Computed values

Ba<sub>3</sub>MgSe<sub>4</sub> [#221]; WC (remark: doubtful: it includes the strain energy of another functional's geometry); ΔE<sub>mix</sub> vs. Fm-3m MgSe and Fm-3m BaSe 179.9 meV atom⁻¹
YInGe<sub>2</sub>O<sub>7</sub> [#5], ε<sub>biax</sub> = -1% in the (001) plane; HSE06+BSE; real part of the complex refractive index at 589 nm with excitonic effects 1.945
K<sub>2</sub>CaCdBiSb [#24]; PET-MAD-S 1.6 (machine-learned potential); volume 36 Å³ per atom
Pd<sub>7</sub>Cd [#225]; PET-MAD-S 1.6 (machine-learned potential); formation energy per atom -0.2 eV/atom
SrYAl<sub>4</sub> [#216], ε<sub>biax</sub> = +0.5% in the (110) plane; PBEsol (remark: without LO-TO splitting); highest phonon wavenumber at q = 0 (without LO–TO splitting) 351 1/cm
Ba<sub>2</sub>MnO<sub>2</sub>Cl<sub>2</sub> [#139], fixed Sr<sub>2</sub>MnO<sub>2</sub>Cl<sub>2</sub> cell; LDA; calculated E<sub>g</sub> 0.0 eV
Sc<sub>3</sub>InN<sub>4</sub> [#59]; HSE06; calculated E<sub>g</sub> 1.6 eV
Cs<sub>2</sub>LiAlF<sub>6</sub> [#164], fixed Cs<sub>2</sub>LiRhF<sub>6</sub> cell; optB88-vdW; calculated minimum direct band gap 7.089 eV
MnCd<sub>3</sub>O<sub>4</sub> [#47]; HSE06 (remark: not the ground state); total magnetic moment per atom 0.6 μ_B/atom
Na<sub>5</sub>CuSb<sub>2</sub> [#166]; r2SCAN; ρ<sub>calc</sub> 3.307 g/cm3; ⟨d<sub>NN</sub>⟩ 2.920 Å; length of lattice vector a 5.282 Å; c 26.31 Å; mean radius of the first coordination shell around the sodium site 3.427 Å
MgCdTe<sub>2</sub> [#38]; SOGGA; calculated E<sub>g</sub> 1.4 eV
CuHg<sub>2</sub>GaTe<sub>4</sub> [#121]; LDA; wavenumber of the lowest-lying optical phonon at the Brillouin zone centre (negative if imaginary) 34.58 1/cm
MgLaNiSi<sub>2</sub> [#119]; PBEsol; bulk modulus B<sub>0</sub> 100 GPa
Hf<sub>2</sub>VMo<sub>2</sub> [#166], +2.4% [11-20] uniaxial strain; r²SCAN+rVV10; mean density of states in a window of roughly ±0.2 eV centred on E<sub>F</sub> 1.017 states/eV per atom
TiV2MoO6 [R3], +1.2% biaxial strain in the (11-20) plane; PBEsol; volume 10 Å³ per atom
Ba<sub>3</sub>SrSi<sub>2</sub>S<sub>8</sub> [#5]; rev-vdW-DF2; volume 28 Å³ per atom
Y<sub>2</sub>CS [#160], ε<sub>biax</sub> = -1.5% in the (11-20) plane; r2SCAN; length of lattice vector a 3.648 Å; c 19.30 Å; ρ<sub>calc</sub> 4.910 g/cm3; ⟨d<sub>NN</sub>⟩ 2.562 Å; minimum distance from S to its nearest neighbors 2.809 Å; longest S bond length in the first coordination shell 2.853 Å
MgCuP [#129]; PET-OMAD-S (machine-learned potential) (remark: without LO-TO splitting); highest phonon wavenumber at q = 0 (without LO–TO splitting) 374 1/cm
RbAg<sub>2</sub>RhF<sub>6</sub> [#148]; sX-LDA; calculated minimum direct band gap 4.316 eV
VCo2Zn [P4/mmm], +4.5% shear strain between [110] and [001]; LDA; mean density of states in a window of roughly ±0.2 eV centred on E<sub>F</sub> 1.222 states/eV per atom; average band velocity magnitude at E<sub>F</sub> 1.620 10⁵ m/s; energy difference ΔE with respect to the unstrained lattice 6.225 meV atom⁻¹; shear stress σ<sub>s</sub> 4.128 GPa
La<sub>2</sub>RuAlO<sub>6</sub> [#148]; PBEsol; total magnetic moment per atom 0.1 μ_B/atom
AlTaO<sub>4</sub> [#13], fixed AlVO<sub>4</sub> cell; PBEsol; wavenumber of the lowest-lying optical phonon at the Brillouin zone centre (negative if imaginary) 123.1 1/cm; average high-frequency dielectric constant 4.605; long-wavelength refractive index n<sub>∞</sub> averaged over polarisation directions 2.146
Ca<sub>2</sub>LaO<sub>3</sub> [#164]; r2SCAN (remark: without LO-TO splitting); highest phonon wavenumber at q = 0 (without LO–TO splitting) 484 1/cm
Zr<sub>4</sub>Pt<sub>2</sub>CN [#164]; WC; mean density of states in a window of roughly ±0.2 eV centred on E<sub>F</sub> 0.709 states/eV per atom
SrMg<sub>2</sub>Sb<sub>2</sub>O<sub>8</sub> [#148], fixed SrMg<sub>2</sub>P<sub>2</sub>O<sub>8</sub> cell; r2SCAN; wavenumber of the lowest-lying optical phonon at the Brillouin zone centre (negative if imaginary) 107.7 1/cm; average high-frequency dielectric constant 3.620; long-wavelength refractive index n<sub>∞</sub> averaged over polarisation directions 1.903; n<sub>e</sub> − n<sub>o</sub> -0.015
RbInO<sub>2</sub> [#160], fixed KInO<sub>2</sub> cell; HSE06; calculated minimum direct band gap 4.213 eV
NaLaRuH<sub>6</sub> [#216]; HISS; calculated minimum direct band gap 4.534 eV
WPt<sub>2</sub> [#139]; PBEsol (remark: without LO-TO splitting); highest phonon wavenumber at q = 0 (without LO–TO splitting) 178 1/cm
ZrPt<sub>2</sub>Se<sub>6</sub> [#164], under an applied pressure of 8 GPa; LDA; mean density of states in a window of roughly ±0.2 eV centred on E<sub>F</sub> 0.182 states/eV per atom
BeZn4Se3Te2 [Imm2]; HSE06; calculated E<sub>g</sub> 2.2 eV
Au2InGaTe4 [I-42m]; PBEsol; formation energy per atom -0.2 eV/atom
HgPb<sub>3</sub>S<sub>2</sub>Se<sub>2</sub> [#25]; PBEsol; formation energy per atom -0.4 eV/atom